Ta3C in #11
functional: r2SCAN meta-GGA
net magnetic moment: 0.00 μB/atom

Sr2Ca3O5 in #11
functional: r2SCAN meta-GGA
net magnetic moment: 0.00 μB/atom

Al54Nb13W14O81 in #150
functional: r2SCAN meta-GGA
net magnetic moment: 0.00 μB/atom

Bi in P-3c1
functional: r²SCAN+rVV10
net magnetic moment: 0.00 μB/atom